DFT results

[PBEsol] Ga₂AlBAs₄ in P-42m: calculated bandgap = 0.52 eV